Computed values

With DFT-r2SCAN, we obtain for Mg on Ga's site with added H near the interface of pseudomorphic Al0.25Ga0.75N on GaN(0001) (3.7 Å into the GaN from interface 1, the Ga face, (0001), of GaN against Al0.25Ga0.75N) (remark: one site in one model; not checked against measurements) a binding energy (positive if bound) relative to interstitial H 5.3 Å into the GaN (Fermi level at the VBM of GaN) of 0.95 eV, a binding energy (positive if bound) relative to interstitial H 5.3 Å into the GaN (Fermi level at mid-gap of GaN) of 0.95 eV and a binding energy (positive if bound) relative to interstitial H 5.3 Å into the GaN (Fermi level at the CBM of GaN) of 0.74 eV.